Calculated properties

1. a-SiCN:H with 39 at.% H (modeled as Si36N22C28H54), reaction Si-N + NH3 → Si-NH2 + H-N of one molecule with one Si-N bond, at one 1.77 Å bond picked as typical, with the attacked Si bonded to 1 N and 3 C, and the leaving N to 3 Si at angles of 113° and 119° to the bond, at the transition state: r²SCAN+rVV10 (remark: the glass is a bond-switching model) leaving-group distance d(Si–N_lg) at the attacked Si 2.51 Å, Si···N separation of the attacked centre and the guest molecule's N 1.96 Å, interatomic distance between the reacting molecule's N and the migrating H 1.05 Å, N(leaving)–H(transferred) distance 1.69 Å